DFT results

| Formula | Space group | System | Theory | Ionization potential [eV] | lab value |
|---|---|---|---|---|---|
| Ba4WN4Cl2 | P21/m | (100) surface, ending in half a plane of Ba over N, from the bulk band edges | r2SCAN+rVV10 | 2.9 | - |
| CuAu-I In0.5Al0.5As (1 0 0) surface | - | AlAs-terminated, with InAs beneath, from the bulk band edges | HSE06 | 5.5 | - |
| kesterite Cu2BeSnSe4 (1 0 2) surface | - | terminated by 2 Se, with Cu2BeSnSe beneath, from the bulk band edges | r²SCAN | 5.4 | - |
| orthorhombic Ru2Ge3 (0 1 0) surface | - | Ru-terminated, with RuGe2 beneath, from the bulk band edges | r²SCAN | 4.6 | - |
| Ca3Fe2O5Cl2 (1 0 5) surface | #139 | terminated by a half layer of Ca, with O beneath, from the bulk band edges | HSE06 | 5.3 | - |
| Sr2BiGaO6 | I4/m | (001) surface, ending in BiGaO4 over Sr2O2, from the bulk band edges | r²SCAN | 6.2 | - |
| Pb2MgTeO6 | Fm-3m | (100) surface, ending in half a plane of Pb2O2 over MgTeO4, from the bulk band edges | r²SCAN | 6.4 | - |
| Bi2Ti4O11 | C2/c | (20-1) surface, ending in O (out of BiTiO2) over BiTiO (out of BiTiO2) and O, from the bulk band edges | r²SCAN | 6.3 | - |
| copper vanadium oxide CuV3O8 | #2 | (0 0 1)-oriented surface, terminated by a half layer of Cu, with O beneath, from the bulk band edges | HSE06 | 8.0 | - |
| silver magnesium aluminum sulfide AgMg2AlS4 | #121 | (1 1 0)-oriented surface, AgAlS2-terminated, with S beneath, from the bulk band edges | HSE06 | 6.9 | - |
| CaAsO3 (1 0 0) surface | #2 | terminated by 2 O, with O beneath, from the bulk band edges | HSE06 | 7.0 | - |
| Ba(PF6)F (0 0 1) surface | #2 | terminated by a half layer of F, with F and F beneath, from the bulk band edges | HSE06 | 9.5 | - |
| ordered In0.75Al0.25As (2 1 0) surface | #215 | As-terminated, with 2 In beneath, from the bulk band edges | r2SCAN+rVV10 | 4.8 | - |
| cesium chromium oxide Cs2CrO4 | #62 | (0 0 1)-oriented surface, Cs-terminated, with 2 O beneath, from the bulk band edges | HSE06 | 6.3 | - |
| Pb2CdO2Cl2 | C2/m | (20-3) surface, ending in Cl over O, from the bulk band edges | HSE06 | 6.8 | - |
| quartz-type BAsO4 (10-12) surface | - | O-terminated, with O and BAsO4 beneath, from the bulk band edges | HSE06 | 11.3 | - |
| tetrarooseveltite (BiAsO4) | - | (0 0 1)-oriented surface, terminated by 2 O, with BiAs beneath, from the bulk band edges | HSE06 | 8.4 | - |
| titanium tin oxide TiSn9O20 | #12 | (1 1 -1)-oriented surface, terminated by 5 O, with TiSn4 beneath, from the bulk band edges | HSE06 | 9.1 | - |
| La(H2PO2)3 | P-1 | (001) surface, ending in O over H2P and H, from the bulk band edges | r²SCAN | 7.3 | - |
| stannite Cu2CdSnTe4 (1 0 1) surface | - | terminated by a half layer of Cd, with Te beneath, from the bulk band edges | HSE06 | 5.2 | - |
| SnVO(PO4) | P-1 | (001) surface, ending in SnO over O, from the bulk band edges | HSE06 | 5.3 | - |
| Ba2GeO4 | P21/c | (010) surface, ending in half a plane of Ba2O2 over Ba, 2 O, GeO, GeO, 2 O, Ba and Ba2O2, from the bulk band edges | HSE06 | 5.3 | - |
| BaNb10SiO19 | P63 | (0001) surface, ending in half a plane of Ba over 3 O, from the bulk band edges | r²SCAN | 4.7 | - |
| barium indium ruthenium oxide Ba2InRuO6 | #225 | (1 0 0)-oriented surface, InRuO4-terminated, with O beneath, from the bulk band edges | HSE06 | 6.4 | - |
| Sr2Zn2Sb2O | P63/mmc | (10-11) surface, ending in half a plane of SrZn2 over O, from the bulk band edges | r²SCAN | 3.1 | - |
| strontium gallium selenide SrGa2Se4 | #66 | (0 1 0)-oriented surface, terminated by a half layer of Sr, with Se beneath, from the bulk band edges | HSE06 | 4.7 | - |
| CuGaTeSe (1 1 0) surface | #9 | Cu-terminated, with Te beneath, from the bulk band edges | HSE06 | 5.2 | - |
| barium antimonide Ba2Sb3 | #14 | (1 0 -1)-oriented surface, Sb-terminated, with 4 Sb beneath, from the bulk band edges | HSE06 | 3.8 | - |
| orthorhombic RuTe2 (0 1 0) surface | - | Te-terminated, with Ru beneath, from the bulk band edges | HSE06 | 4.8 | - |
| NaUP3O11 | P21/c | (010) surface, ending in NaO over 2 O, from the bulk band edges | r²SCAN | 7.6 | - |
| molybdenum oxide MoO3 | #63 | (1 1 0)-oriented surface, O-terminated, with Mo beneath, from the bulk band edges | r²SCAN | 7.9 | MoO3 (Pnma): ionisation energy = 9.5 eV |
| BiHfSbO6 (10-10) surface | #163 | terminated by a half layer of Bi2O4, with HfSb beneath, from the bulk band edges | r²SCAN | 6.1 | - |